Computed values

| compound | symmetry | method | avg. Bader vol. (Li) [Å3] | avg. Bader vol. (Sr) [Å3] | avg. Bader vol. (Hg) [Å3] | avg. Bader vol. (Sb) [Å3] |
|---|---|---|---|---|---|---|
| tetragonal Li₃Sr₂HgSb₄ | No. 115 | r2SCAN+rVV10 | 3.7 | 21.3 | 29.6 | 42.2 |